Calculated properties

- added hydrogen atom in amorphous Ti42C17N41, averaged over structural models: r²SCAN (remark: not checked against measurements; a learned potential made the glass) zero-point correction to the solution energy at the most stable site (from H2 gas) 0.16 eV, zero-point correction to the activation energy of permeation (from H2 gas) 0.06 eV, zero-point correction to the activation energy of diffusion -0.11 eV
- added hydrogen atom in amorphous Ta50C25N25, averaged over structural models: r²SCAN (remark: not checked against measurements; a cell of the glass isn't fully settled; a learned potential made the glass) zero-point correction to the solution energy at the most stable site (from H2 gas) 0.06 eV